Computed values

Formula	Symmetry	System	Method	Remark	Calculated widest gap near the Fermi level [eV]	Calculated gap between filled and empty levels [eV]	experiment
ZnTa2O6	P42/mnm	Ge substituting for Zn, 1 in 4	DFT-HSE06	-	2.170	2.170	undoped ZnTa2O6 (Pbcn): band gap 4.36 eV
Rb2LiCoCl6	P-3m1	neutral O interstitial, 30-atom cell	DFT-r2SCAN	-	1.494	1.494	-
LaPbO₂Cl	No. 11	Ba-for-La substitution, 1 in every 6 substituted	DFT-PBEsol	doubtful: the moment doesn't fit the electron count, so bands are partly filled on this k-mesh	3.132	0.000	-
Al8As7Sb	Cm	neutral O interstitial, 48-atom cell	RS-DDH	-	1.788	1.788	-